We ran DD-RSH-CAM with spin-orbit coupling on TlSe-type thallium indium diselenide and found that its calculated lowest direct band-to-band transition energy minus band gap in DD-RSH-CAM is 0.00 eV.

When InAlSe3 [R3m] is calculated with DD-RSH-CAM with spin-orbit coupling, the calculated lowest direct band-to-band transition energy minus band gap in DD-RSH-CAM is 0.02 eV.

We ran DD-RSH-CAM with spin-orbit coupling on PbSe [Cmcm] and found that its calculated lowest direct band-to-band transition energy minus band gap in DD-RSH-CAM is 0.00 eV.

We ran DD-RSH-CAM with spin-orbit coupling on KLuP2S6 [Fdd2] and found that its calculated lowest direct band-to-band transition energy minus band gap in DD-RSH-CAM is 0.01 eV.

We ran DD-RSH-CAM with spin-orbit coupling on KLiCd3S4 [R3m] and found that its calculated lowest direct band-to-band transition energy minus band gap in DD-RSH-CAM is 0.00 eV.

We ran DD-RSH-CAM with spin-orbit coupling on Sr6N3ICl2 [P-3m1] and found that its calculated lowest direct band-to-band transition energy minus band gap in DD-RSH-CAM is 0.08 eV.

When hexagonal sodium phosphide [P63/mmc] is calculated with DD-RSH-CAM, the calculated lowest direct band-to-band transition energy minus band gap in DD-RSH-CAM is 0.00 eV.

We ran DD-RSH-CAM with spin-orbit coupling on cinnabar (HgS) [P3221] and found that its calculated lowest direct band-to-band transition energy minus band gap in DD-RSH-CAM is 0.07 eV.

We ran DD-RSH-CAM with spin-orbit coupling on half-Heusler lithium zinc phosphide and found that its calculated lowest direct band-to-band transition energy minus band gap in DD-RSH-CAM is 0.90 eV.

When Fr3AlCl6 [P42/m] is calculated with DD-RSH-CAM with spin-orbit coupling, the calculated lowest direct band-to-band transition energy minus band gap in DD-RSH-CAM is 0.01 eV.

When BaAl4S7 [Cmm2] is calculated with DD-RSH-CAM with spin-orbit coupling, the calculated lowest direct band-to-band transition energy minus band gap in DD-RSH-CAM is 0.15 eV.

When Ca3LaSbTe3 [Pmma] is calculated with DD-RSH-CAM with spin-orbit coupling, the calculated lowest direct band-to-band transition energy minus band gap in DD-RSH-CAM is 0.00 eV.

When chalcopyrite copper aluminum ditelluride is calculated with DD-RSH-CAM with spin-orbit coupling, the calculated lowest direct band-to-band transition energy minus band gap in DD-RSH-CAM is 0.03 eV.

When Na2MgH4 [I4/mmm] is calculated with DD-RSH-CAM, the calculated lowest direct band-to-band transition energy minus band gap in DD-RSH-CAM is 0.55 eV.

We ran DD-RSH-CAM with spin-orbit coupling on Hg2CdS3 [C2] and found that its calculated lowest direct band-to-band transition energy minus band gap in DD-RSH-CAM is 0.03 eV.

When CaZn2N2 [P63/mmc] is calculated with DD-RSH-CAM with spin-orbit coupling, the calculated lowest direct band-to-band transition energy minus band gap in DD-RSH-CAM is 0.00 eV.